Crystal & Case & Theory & Remark & Net s spin on the atom (in its PAW sphere) [electrons] & Net p spin on the atom (in its PAW sphere) [electrons] & Net d spin on the atom (in its PAW sphere) [electrons] \\
\hline
non-crystalline InGaZnO$_4$ formed by cooling at 270 kelvin per picosecond & Ga atom (neighbours O at 1.82, 1.82 and 1.83 Å; nearest metal Zn at 2.75 Å; 2.15 Å from the defect) with the most spin in its sphere at an O vacancy (charge +1; the missing O was bonded to 1 In, 1 Ga and 1 Zn; nearest metals Zn at 1.7 Å, Ga at 2.1 Å, In at 2.5 Å, Ga at 3.2 Å and Ga at 3.5 Å) & LAK on r2SCAN geometries & a learned potential made the glass; this form is never the stable one in HSE06 & 0.056 & 0.087 & 0.014 \\